Simulation summary

Q: What does HSEsol give for MgCrO3(10-11) (R-3) (film thickness 8.2 Å)?
A: The highest spin moment of any atom is 2.449 Bohr magnetons.

Task: estimate the HSE result for MgMnBi2S4Br2 (C2/m) (remark: not the ground state).
Answer: highest spin moment of any atom 4.566 Bohr magnetons

Q: What does r²SCAN give for RbGeVCl6 (P312)?
A: The highest spin moment of any atom is 2.082 Bohr magnetons.

Task: estimate the HSE result for Co2Ni3Al2(100) (C2/m) (film thickness 3.7 Å) (remark: doubtful: the cells may be in different spin or electronic states, so their differences needn't come from the stated change).
Answer: highest spin moment of any atom 1.861 Bohr magnetons